{"formula": "amorphous InGaZnO4 quenched at 270 K/ps", "case": "O atom (bonded to 2 In, 1 Ga and 1 Zn; 3.92 Å from the defect) at interstitial H (charge -1; as a hydroxyl; nearest metals Ga at 2.2 Å, Ga at 2.3 Å, Ga at 2.6 Å, Zn at 2.7 Å and Ga at 2.8 Å)", "xc": "LAK on r2SCAN geometries", "remark": "such values missed their lab check; a learned potential made the glass; metals trap two of the electrons, and in HSE06 such forms are almost never as stable as charge +1; includes a lasting rearrangement of the glass", "nuclear quadrupole coupling constant C_Q of ¹⁷O [MHz]": -1.86}